Calculated properties

Q: What does DFT-PBEsol give for CaPd2Sn [R-3m]?
A: The lowest zone-center optical phonon frequency (negative if imaginary) is 75.15 cm^-1.

Q: What does DFT-PBEsol give for tetragonal LaSc2Ni [P4/mmm] (remark: without LO-TO splitting)?
A: The ω_max(Γ) is 234 cm^-1.

Q: What does hybrid DFT (HSE06) give for trigonal SrMg2P2 [P-3m1]?
A: The computed Eg is 2.14 eV.

Task: estimate the DFT (r2SCAN) result for tetragonal Y4Se3OF4 [I4mm].
Answer: electron effective mass 0.36 mₑ

Task: estimate the PET-OMAD-S (machine-learned potential) result for tetragonal Ti3InAl2 [P4/mmm].
Answer: single-crystal elastic constant C44 94.07 GPa, VRH Poisson's ratio 0.275, polycrystalline longitudinal sound velocity 5.938 km/s, vt (polycrystal) 3.308 km/s and elastic Debye temperature θD 429.2 K

Task: estimate the PET-OMat-S+D3(BJ) (machine-learned potential) result for tetragonal ordered AlAs0.8Sb0.2 [I-4m2].
Answer: bulk modulus 69 GPa

Task: estimate the r2SCAN+rVV10 result for PbZn3SeTe3 [Pmm2].
Answer: electron effective mass 0.25 mₑ

Task: estimate the hybrid DFT (HSE06) result for orthorhombic Zr2TiV3O2 [Imm2].
Answer: volume per atom 13.4 Å^3/atom

Q: What does DFT-PBEsol give for tetragonal ZrMoN [P4/nmm] (under 4 GPa) (remark: without LO-TO splitting)?
A: The ω_max(Γ) is 580 cm^-1.

Task: estimate the SCAN result for tetragonal ordered ZnS0.75Te0.25 [P-4m2] (remark: doubtful: it includes the strain energy of another functional's geometry).
Answer: formation energy per atom -0.79 eV/atom

Q: What does DFT (r2SCAN) give for rhombohedral CsTl2InCl6 [R3]?
A: The hole eff. mass (directional harmonic avg.) is 2.634 mₑ.

Q: What does MACE-MPA-0 (machine-learned potential) give for NbW4Mo [C2/m] (-3% uniaxial strain along [010])?
A: The volume per atom is 16.2 Å^3/atom.

Q: What does rev-vdW-DF2 give for Al2BiSe [R-3m]?
A: The volume per atom is 23.9 Å^3/atom.

Task: estimate the rev-vdW-DF2 result for cubic NiAlGe [F-43m] (ε_[110] = +0.8%, uniaxial).
Answer: lowest zone-center optical phonon frequency (negative if imaginary) 190.7 cm^-1

Task: estimate the DFT-PBEsol result for rhombohedral In3Ga2Al2P7 [R3m] (remark: without LO-TO splitting).
Answer: ω_max(Γ) 454 cm^-1

Q: What does RPA@r2SCAN give for monoclinic Se2O [C2]?
A: The formation energy per atom is -0.14 eV/atom.

Task: estimate the hybrid DFT (HSE06) result for rhombohedral KYIn2I6 [R3].
Answer: largest normal-mode wavenumber at the simulation cell's Brillouin-zone center 153.2 cm^-1

Q: What does PBEsol+DMFT give for Zn2ZrTiN4 [P2/m]?
A: The largest long-lived d-shell local moment in the paramagnetic state is 0.022 μ_B and the max. d-shell μ_inst is 1.288 μ_B.

Task: estimate the hybrid DFT (HSE06) result for orthorhombic Zr3InB4 [Pmmm].
Answer: density of states N(E) averaged over approximately EF ± 0.2 eV 0.258 states/eV per atom, Voigt–Reuss–Hill shear modulus 108.9 GPa, Hill Young's modulus EH 265.3 GPa, VRH Poisson's ratio 0.218, polycrystalline longitudinal sound velocity 6.626 km/s and vt (polycrystal) 3.978 km/s

Task: estimate the DFT (r2SCAN) result for rhombohedral BaPbTe2 [R-3m].
Answer: hole eff. mass (directional harmonic avg.) 0.418 mₑ

Q: What does HSE06+D3(BJ) give for rhombohedral HfZrSnS6 [R3] (under 0.5 GPa)?
A: The computed Eg is 1.08 eV.

Task: estimate the DFT (LDA) result for orthorhombic Ta2FeCoNi4 [Cmmm] (remark: doubtful: it includes the strain energy of another functional's geometry).
Answer: mixing energy relative to TaCoNi2 and TaFeNi2 in the I4/mmm structure 6.991 meV/atom

Q: What does hybrid DFT (HSE06) give for FrRbCu2Te2 [C2/m]?
A: The lattice parameter a is 7.835 angstrom, the lattice parameter b is 4.529 angstrom, the unit cell dimension c is 11.31 angstrom, the density is 5.716 g/cm^3, the mean nearest-neighbour (NN) spacing is 3.024 angstrom and the mean interatomic distance between copper and its 3 nearest neighbouring atoms is 2.613 angstrom.

Q: What does TASK give for rhombohedral ordered Mg0.8Zn0.2O [R-3m]?
A: The electron effective mass is 0.49 mₑ.